compound  symmetry  system  functional  remark  result
Sb2Te2S  R-3m  interstitial H  hybrid DFT (HSE06)  -  transition level above valence band (+1/0) 0.46 eV; transition level below conduction band (+1/0) 0.00 eV
m-ZrO2  -  C replacing O paired with Y replacing Zr (CO–YZr)  DFT (r2SCAN)  -  transition level above valence band (+3/+2) 2.07 eV; transition level above valence band (+2/0) 2.42 eV; transition level above valence band (0/-1) 2.67 eV; transition level above valence band (-1/-3) 2.58 eV
Dy3AgGeS7  P63  dysprosium-on-silver antisite  r²SCAN with HSE06 band edges  further charges may be stable; 4f levels left out  transition level above valence band (+2/0) 2.29 eV; transition level below conduction band (+2/0) 0.63 eV
Ag2BiSbSe4  Imma  Bi antisite on the Ag site (BiAg), position 4a, x/a = 0, y/b = 0, z/c = 0  r²SCAN with HSE06 band edges  further charges may be stable  transition level above valence band (+2/+1) 0.66 eV; transition level below conduction band (+2/+1) 0.00 eV; transition level above valence band (+1/0) 0.66 eV; transition level below conduction band (+1/0) 0.00 eV
wurtzite GaN  P63mc  Mo on Ga's site  r²SCAN with HSE06 band edges  further charges may be stable  transition level above valence band (+3/+2) 1.01 eV; transition level below conduction band (+3/+2) 2.19 eV; transition level above valence band (+2/+1) 1.40 eV; transition level below conduction band (+2/+1) 1.80 eV
wurtzite AlAs  -  Eu replacing Al (EuAl)  r²SCAN with HSE06 band edges  -  transition level above valence band (0/-1) 0.96 eV; transition level below conduction band (0/-1) 1.43 eV
Rb2Pt3S4  Fmmm  P replacing S (PS)  DD-RSH-CAM  -  transition level above valence band (+1/0) 0.40 eV; transition level below conduction band (+1/0) 2.63 eV; transition level above valence band (0/-1) 1.07 eV; transition level below conduction band (0/-1) 1.97 eV
MgHgSn2P4  I-4  Al replacing Mg (AlMg)  hybrid DFT (HSE06)  -  transition level above valence band (+1/0) 1.35 eV; transition level below conduction band (+1/0) 0.00 eV
MgAs2  I4_122  As vacancy (VAs)  hybrid DFT (HSE06)  -  transition level above valence band (+1/-1) 1.12 eV; transition level below conduction band (+1/-1) 0.37 eV
ZnBeSi2N4  I-4  interstitial H (H_i)  hybrid DFT (HSE06)  -  transition level above valence band (+1/-1) 3.65 eV; transition level below conduction band (+1/-1) 1.13 eV
rutile (TiO2)  -  Ti self-interstitial (Ti_i)  hybrid DFT (HSE06)  further charges may be stable  transition level above valence band (+4/+3) 2.95 eV; transition level below conduction band (+4/+3) 0.45 eV; transition level above valence band (+3/+2) 3.15 eV; transition level below conduction band (+3/+2) 0.26 eV
Sr3Ga3SbSi2O14  P321  O vacancy, site 6g at 0.09 0.22 0.77  r²SCAN with HSE06 band edges  further charges may be stable; From another starting structure this defect rearranged the whole cell, so a lower form exists, its energies are upper limits, and its levels may be wrong  transition level above valence band (+2/0) 2.60 eV; transition level below conduction band (+2/0) 2.91 eV
AgZn2InS4  I-42m  Ag vacancy (VAg)  r²SCAN with HSE06 band edges  -  transition level above valence band (0/-1) 0.12 eV; transition level below conduction band (0/-1) 2.06 eV
Ge2SiO6  C2/c  interstitial H (H_i)  r²SCAN with HSE06 band edges  -  transition level above valence band (+1/-1) 4.41 eV; transition level below conduction band (+1/-1) 1.49 eV
RbZn(HSeO3)2Cl  P2/c  Cl vacancy (VCl)  hybrid DFT (HSE06)  further charges may be stable  transition level above valence band (+1/-1) 4.31 eV; transition level below conduction band (+1/-1) 1.59 eV
C11H13ClN2O2  P2_1  H vacancy (VH), position 2a, x/a = 0.18, y/b = 0.02, z/c = 0.57  DD-RSH-CAM  further charges may be stable  transition level above valence band (0/-1) 2.70 eV; transition level below conduction band (0/-1) 3.13 eV
AlTaO4  I4_1md  Ta antisite on the Al site (TaAl)  hybrid DFT (HSE06)  -  transition level above valence band (+2/+1) 3.33 eV; transition level below conduction band (+2/+1) 0.95 eV; transition level above valence band (+1/0) 3.51 eV; transition level below conduction band (+1/0) 0.76 eV; transition level above valence band (0/-1) 3.93 eV; transition level below conduction band (0/-1) 0.35 eV
cubic BaF2  -  interstitial Cu (Cu_i)  hybrid DFT (HSE06)  -  transition level above valence band (+2/+1) 3.07 eV; transition level below conduction band (+2/+1) 5.69 eV; transition level above valence band (+1/0) 6.18 eV; transition level below conduction band (+1/0) 2.59 eV; transition level above valence band (0/-1) 6.66 eV; transition level below conduction band (0/-1) 2.10 eV
Mg3(BO3)F3  P6_3/m  F vacancy (VF)  hybrid DFT (HSE06)  -  transition level above valence band (+1/0) 5.16 eV; transition level below conduction band (+1/0) 2.43 eV; transition level above valence band (0/-1) 6.42 eV; transition level below conduction band (0/-1) 1.17 eV
Na2CaZrSi2O7F2  P21/c  interstitial H  hybrid DFT (HSE06)  -  transition level above valence band (+1/-1) 4.60 eV; transition level below conduction band (+1/-1) 2.13 eV
I-Cu2WS4  I-42m  Mg replacing Cu (MgCu)  hybrid DFT (HSE06)  -  transition level above valence band (+1/0) 1.47 eV; transition level below conduction band (+1/0) 0.85 eV
Li2Mg2(SO4)3  Pbcn  Li on Mg's site  r²SCAN with HSE06 band edges  further charges may be stable  transition level above valence band (0/-1) 2.11 eV; transition level below conduction band (0/-1) 5.66 eV
rutile GeO2  -  Al replacing Ge paired with Ga replacing Ge (AlGe–GaGe)  DFT (r2SCAN)  -  transition level above valence band (0/-1) -0.03 eV; transition level above valence band (-1/-2) 0.30 eV
alpha-quartz SiO2  P3_221  O self-interstitial (O_i)  PBE0  -  transition level above valence band (+1/0) 1.51 eV; transition level above valence band (0/-1) 4.53 eV; transition level above valence band (-1/-2) 4.95 eV